Simulation summary

r2SCAN+rVV10 predicts that BaLa$_5$Sb$_6$ (C2/m, #12) has a mean Bader charge (Ba) of 1.27 e, a mean Bader charge (La) of 1.60 e and a mean Bader charge (Sb) of -1.54 e.
DFT (r2SCAN) predicts that Nb$_2$RuB$_2$ (Immm, #71) has a mean Bader charge (Nb) of 1.24 e, a mean Bader charge (Ru) of -0.72 e and a mean Bader charge (B) of -0.89 e.